DFT results

a BeSiAsP(2 2 1) slab [Cc] was studied in r2SCAN+rVV10, where its surface energy σ equals 1.3 J m-2.
Within DFT-r2SCAN, the (212) surface of ScRhGa3 [Pnma] is found to have a surface energy σ of 1.3 J m-2.
a SrCdBi2(1 0 0) slab [I4/mmm] was studied in r2SCAN+rVV10, where its surface energy σ equals 0.7 J m-2.
Within DFT-r2SCAN, the (111) surface of Sr8Ni [Fm-3m] is found to have a surface energy σ of 0.3 J m-2.
Within DFT-r2SCAN, a Li3Zn3Ti6O16(1 0 0) slab [P21] is found to have a surface energy σ of 1.1 J m-2.
Within r2SCAN+rVV10, a monoclinic dibarium magnesium disilicate(1 3 0) slab is found to have a surface energy σ of 1.0 J m-2.
a Hf5Si4(1 0 1) slab [P41212] was studied in DFT-r2SCAN, where its surface energy σ equals 2.0 J m-2.
a Ca2TbRuO6(1 1 1) slab [P21/c] was studied in DFT-r2SCAN, where its surface energy σ equals 1.3 J m-2.
Within DFT-r2SCAN, the (0001) surface of Zr3Co8Ga [R3m] is found to have a surface energy σ of 2.0 J m-2.
The (211) surface of Si2BP [I-42d] was studied in r2SCAN+rVV10 (remark: may be polar), where its surface energy σ equals 2.0 J m-2.
Within DFT-r2SCAN, the (111) surface of WNi6Al [P4/mmm] (no spin) is found to have a surface energy σ of 2.5 J m-2.
Within r2SCAN+rVV10, a LaTeCl(0 0 1) slab [Pnma] is found to have a surface energy σ of 0.6 J m-2.
The (101) surface of Mg4Te3S [Pmm2] was studied in DFT-r2SCAN, where its surface energy σ equals 0.5 J m-2.
a monoclinic Ba2BiTaO6(2 0 -1) slab was studied in DFT-r2SCAN, where its surface energy σ equals 0.7 J m-2.
a wurtzite-derived orthorhombic zinc tin nitride(2 1 0) slab [Pna21] was studied in DFT-r2SCAN (remark: may be polar), where its surface energy σ equals 1.7 J m-2.
The (114) surface of ZnSnSb2 [I-42d] was studied in DFT-r2SCAN (remark: may be polar), where its surface energy σ equals 0.6 J m-2.
Within DFT-r2SCAN, the (100) surface of Bi3ScMo2O12 [C2/c] is found to have a surface energy σ of 0.5 J m-2.
Within DFT-r2SCAN, a ScPt2(1 1 6) slab [I41/amd] is found to have a surface energy σ of 1.8 J m-2.
Within r2SCAN+rVV10, the (211) surface of SbTe3 [P4/mmm] is found to have a surface energy σ of 0.3 J m-2.
The (20-23) surface of Nb5N6 [P63/mcm] was studied in DFT-r2SCAN, where its surface energy σ equals 2.2 J m-2.
The (010) surface of Rb3NaTe2 [Ibam] was studied in DFT-r2SCAN, where its surface energy σ equals 0.2 J m-2.
an ordered Mg0.5Cd0.5Ag(3 1 1) slab [Fm-3m] was studied in DFT-r2SCAN, where its surface energy σ equals 1.0 J m-2.
Within DFT-r2SCAN, a Ba3Al5(0001) slab [P63/mmc] is found to have a surface energy σ of 0.5 J m-2.
The (102) surface of ErB2C2 [P4/mbm] was studied in DFT-r2SCAN, where its surface energy σ equals 1.9 J m-2.
The (0001) surface of Re2N [P63/mmc] was studied in DFT-r2SCAN, where its surface energy σ equals 1.2 J m-2.
Within r2SCAN+rVV10, a chalcopyrite ZnSiSb2(1 1 6) slab is found to have a surface energy σ of 0.8 J m-2.
The (0001) surface of HoIr3Ge7 [R-3c] was studied in r2SCAN+rVV10, where its surface energy σ equals 1.6 J m-2.
a NaInS2(1 0 1) slab [I-42d] was studied in r2SCAN+rVV10, where its surface energy σ equals 0.6 J m-2.
Within DFT-r2SCAN, an ordered In0.75Al0.25Sb(3 3 1) slab [P-43m] is found to have a surface energy σ of 0.6 J m-2.
Within r2SCAN+U, a GaNbI8(1 0 0) slab [Cmcm] is found to have a surface energy σ of 0.0 J m-2.
a CaCu5-type LaCu5(10-10) slab [P6/mmm] was studied in DFT-r2SCAN, where its surface energy σ equals 1.2 J m-2.
an AgIn2AsTe2(0 0 1) slab [I-4m2] was studied in r2SCAN+rVV10, where its surface energy σ equals 0.3 J m-2.